one Sb atom on free-standing pristine monolayer 1H-MoSe2
functional: r²SCAN+rVV10
remark: not checked against measurements; assumes that the spin changes freely
through-sheet diffusion barrier from where the atom lands: 4.60 eV